Simulation summary

WC gives CoPdCu (P-3m1) (+1.5% equibiaxial strain in (0001), other strain components zero) a net spin moment of 0.7 μB/atom.
PBE+U predicts that MgCoIr3O8 (P63mc) has a net spin moment of 0.2 μB/atom.
PBE predicts that Li3Co4O4F3 (I4/mmm) (-2% (001) biaxial strain) has a net spin moment of 0.8 μB/atom.
r2SCAN gives tetrataenite (NiFe) (-4.5% (001) biaxial strain) a net spin moment of 1.7 μB/atom. Experiment gives unstrained Fe0.5Ni0.5 (alloy, Fm-3m) a saturation moment per atom of 1.56 μB (single crystal, 300 K, disordered, volume magnetization).
PBEsol gives VCo2Sn (Fm-3m) a net spin moment of 0.7 μB/atom. Experiment gives it a saturation moment per atom of 0.302 μB (L2_1 Heusler).
r2SCAN+rVV10 predicts that WReTe4 (P-6m2) (at 0.5 GPa) has a net spin moment of 0.2 μB/atom.
PBEsol predicts that Mn2PtPd (Pmmm) (remark: not the ground state) has a net spin moment of 2.2 μB/atom.
PBEsol predicts that FePdNi2 (Pmm2) (+0.75% [010]/[100] shear strain) has a net spin moment of 1.2 μB/atom.
PBE predicts that Li2NiSn2 (I41/amd) has a net spin moment of 0.0 μB/atom.
PBE predicts that NiAs-type CrSb has a net spin moment of 1.3 μB/atom.
PBE predicts that Ru3Ir2Co (P-3m1) (+1.5% uniaxial deformation along [0001], cell otherwise fixed) has a net spin moment of 0.2 μB/atom.
PW91 gives Nd2Se3 (P-3m1) a net spin moment of 1.2 μB/atom.